crystal; symmetry; theory; result; lab value
LaInPb5; Cm, #8; r2SCAN; E_form -0.2 eV per atom; -
Cd2Nb2O7; Ima2, #46; PBEsol; "volumetric mass density 6.21 g cm⁻³; energy relative to the most stable decomposition products 12 meV per atom"; Cd2Nb2O7 (cubic, Fd-3m): density = 6.28 g/cm³ (298 K)
BeAlO2(OH); R3m, #160; r2SCAN+rVV10; "shear modulus G 90 GPa; elastic modulus 233 GPa"; -
ringwoodite (Mg2SiO4); -; r2SCAN, without spin-orbit coupling, over all directions; electron band mass 0.41 m₀; -